First-principles data

Calculations on the aqueous [Al(SO4)(H2O)5]⁺ ion (octahedral, singlet, ligand bound by 1 sulfuryl O; ligand, in any protonation state: sulfate) with ωB97M-V/SMD//B3LYP-D4 with no outer waters yield a Wiberg bond order from Al to the ligand's sulfuryl O of 0.48, a WBI_min(Al–OH2) of 0.36 and a maximum aluminum–water bond order (Wiberg) of 0.38.